Computed values

Q: What does DFT-r2SCAN give for MgCu<sub>2</sub> (P6<sub>3</sub>/mmc)?
A: The crystallographic density D<sub>x</sub> is 5.97 g/cm³, the formation energy ΔE<sub>cp</sub> relative to the most competing phases is -54 meV atom⁻¹, the crystal binding energy relative to isolated atoms is 3.29 eV/atom and the electronic DOS g(E<sub>F</sub>) is 0.34 per eV per atom.
Experiment gives MgCu2 (Fd-3m) a density of 5.76 g/cm³ (single crystal, 298 K).

Q: What does r2SCAN+rVV10 give for Cd<sub>2</sub>InAlSb<sub>2</sub>Te<sub>2</sub> (C2)?
A: The crystallographic density D<sub>x</sub> is 5.40 g/cm³, the formation energy ΔE<sub>cp</sub> relative to the most competing phases is 47 meV atom⁻¹ and the crystal binding energy relative to isolated atoms is 2.78 eV/atom.

Task: estimate the DFT-r2SCAN result for Ba<sub>2</sub>Mg<sub>4</sub>Bi<sub>3</sub>Sb (P3m1).
Answer: average volume per atom 33.9 Å³ per atom

Q: What does DFT-HSE06 give for KHg<sub>2</sub>NbMo<sub>2</sub>Te<sub>2</sub>Se<sub>4</sub> (Cm)?
A: The computed minimum direct band gap is 1.11 eV.

Task: estimate the Boltzmann transport with scattering in proportion to the density of states (r2SCAN's bands fitted to HSE06's, with spin-orbit coupling) result for Cd2Ni3O8 (C2/m) (temperature: 600, bands: hse06, doping: 21).
Answer: Seebeck coefficient at 600 K and an electron concentration of 10²¹ cm⁻³ with a scattering rate proportional to the density of states -136 uV/K and Seebeck coefficient at 600 K and a hole concentration of 10²¹ cm⁻³ with a scattering rate proportional to the density of states 148 uV/K

Q: What does DFT-r2SCAN give for Ca<sub>2</sub>FeMo<sub>3</sub>O<sub>12</sub> (I4<sub>1</sub>/a)?
A: The shear modulus G is 24 GPa and the Young's modulus is 66 GPa.

Task: estimate the DFT-r2SCAN result for Ca<sub>2</sub>BeSiF<sub>2</sub> (P6<sub>3</sub>/mmc).
Answer: crystallographic density D<sub>x</sub> 2.63 g/cm³, formation energy ΔE<sub>cp</sub> relative to the most competing phases 73 meV atom⁻¹ and crystal binding energy relative to isolated atoms 4.66 eV/atom

Task: estimate the DFT-r2SCAN result for the (20-23) surface plane of Tc<sub>2</sub>Os<sub>3</sub>C (P6<sub>3</sub>/mmc).
Answer: γ<sub>surf</sub> 2.85 J/m2

Q: What does r2SCAN+U give for Cr<sub>2</sub>O<sub>3</sub> (Immm)?
A: The total magnetic moment per atom is 0.00 μB/atom.

Q: What does Boltzmann equation in PET-OMat, on a structure that the potential relaxed and DFT didn't give for Ge2VO6 (P42/mnm) (temperature: 300)?
A: The relative coherence contribution to the lattice thermal conductivity at room temperature (BTE, machine-learned potential) is 3.33 %, the 4ph share of the total scattering rate of heat-carrying phonons at room temperature (phonon BTE with an ML potential) is 3.6 %, the cutoff MFP giving half of the total lattice thermal conductivity at room temperature by the BTE with a machine-learned force field is 46.0 nm, the κ<sub>L</sub> along a at room temperature (MLIP, BTE) is 19.98 W/m-K, the BTE-calculated LTC along the b axis at room temperature using a machine-learning force field (MLFF) is 19.98 W/m-K and the lattice thermal conductivity κ<sub>L</sub> in the c direction at room temperature from the phonon BTE with a machine learning interatomic potential is 24.35 W/m-K.

Task: estimate the DFT-HSE06 result for ZnGeN<sub>2</sub> (Pmc2<sub>1</sub>).
Answer: computed electronic band gap 2.75 eV
When ZnGeN2 (Pna21) is measured, the band gap is 3.2 eV.

Q: What does r2SCAN+U give for the (131) surface of CaYFeO4 (Cmc21)?
A: The γ<sub>surf</sub> is 1.12 J/m2.

Task: estimate the AMSET without the carriers' screening of phonons (r2SCAN's bands fitted to HSE06's, with spin-orbit coupling) result for Ca6CBi2 (Fm-3m) (temperature: 900, bands: hse06, carriers: electrons, doping: 19).
Answer: AMSET-calculated electron mobility μ<sub>e</sub> at 900 K 29 cm²/(V s), μ<sub>e</sub> (AMSET, 900 K, second-best axis) 29 cm²/(V s), ratio of POP to total scattering rate for electrons in the pristine crystal at T = 900 K 95 %, 1/τ<sub>POP</sub> (electrons, pure crystal, 900 K) 147.9 per ps, AMSET carrier mobility at an n-type doping level of 10¹⁹ cm⁻³ and T = 900 K 28 cm²/(V s) and σ (AMSET, n<sub>e</sub> = 10¹⁹ cm⁻³, T = 900 K) 47 S/cm

Q: What does r2SCAN+rVV10 give for the (321) surface plane of Ba<sub>4</sub>PtP<sub>2</sub> (I-42d)?
A: The γ<sub>surf</sub> is 0.71 J/m2.

Q: What does DFT-HSE06 give for CsKMg<sub>2</sub>H<sub>2</sub>F<sub>4</sub> (Pmmm)?
A: The computed electronic band gap is 6.73 eV.

Q: What does HSE06+D3 give for Ga4Se3S (P2/m)?
A: The computed electronic band gap is 2.40 eV.